Calculated properties

With DFT (PBE), we obtain for CoPt (P63/mmc) a magnetic moment of 1.09 μB/atom. As measured, CoPt (L1_0, P4/mmm) has a saturation moment per atom of 0.95 μB (sample only partially ordered, neutron diffraction). With DFT (PBEsol), we obtain for CoNi2Cu (R3m) (+2.4% [11-20] uniaxial strain) a magnetic moment of 0.70 μB/atom. Calculations on VCo3N (Pm-3m) (+1.5% biaxial strain in the (001) plane) with DFT (PBEsol) yield a magnetic moment of 0.95 μB/atom. Calculations on CoZnTe2 (P3m1) ((11-20) biaxial strain, ε = -0.75%) with DFT (PBE) yield a magnetic moment of 0.50 μB/atom.